When Ba2GeSe4 [No. 11] is calculated with r2SCAN meta-GGA, the d_min(Ge–first shell) is 2.343 Å and the longest Ge–neighbour distance in the first coordination sphere is 2.363 Å.

When monoclinic copper germanium sulfide [No. 9] is calculated with HSE06 hybrid DFT, the d_min(Ge–first shell) is 2.188 Å and the longest Ge–neighbour distance in the first coordination sphere is 2.331 Å.

When CoPtIr2Ge2Si6 [No. 6] is calculated with r2SCAN meta-GGA, the d_min(Ge–first shell) is 2.377 Å and the longest Ge–neighbour distance in the first coordination sphere is 3.050 Å.

We ran r²SCAN+rVV10 on Ge2SeTe [No. 11] and found that its d_min(Ge–first shell) is 2.546 Å and its longest Ge–neighbour distance in the first coordination sphere is 3.399 Å.

We ran r2SCAN meta-GGA on PtNiGe2 [No. 6] and found that its d_min(Ge–first shell) is 2.363 Å and its longest Ge–neighbour distance in the first coordination sphere is 2.961 Å.

When Sn2Ge2SeTe3 [Pm] is calculated with r²SCAN+rVV10, the d_min(Ge–first shell) is 2.512 Å and the longest Ge–neighbour distance in the first coordination sphere is 2.794 Å.

When LaY3Ge2Mo2O16 [No. 5] is calculated with r2SCAN meta-GGA, the d_min(Ge–first shell) is 1.773 Å and the longest Ge–neighbour distance in the first coordination sphere is 1.794 Å.

We ran r2SCAN meta-GGA on Hf2PtGe [P21/m] and found that its d_min(Ge–first shell) is 2.609 Å and its longest Ge–neighbour distance in the first coordination sphere is 3.073 Å.